With DFT-PBEsol, we obtain for In₂PSb (#166) an average volume per atom of 23.6 Å³ per atom. With DFT-PBE, we obtain for Ta₃NbO₁₀ (#25) an average volume per atom of 12.7 Å³ per atom. Calculations on Pb₂HfTiO₆ (#25) (-0.75% strain applied along the [010] axis) with DFT-PBE yield an average volume per atom of 13.9 Å³ per atom. With DFT-PBE, we obtain for Ti3WSi4 (Pmmm) an average volume per atom of 14.7 Å³ per atom.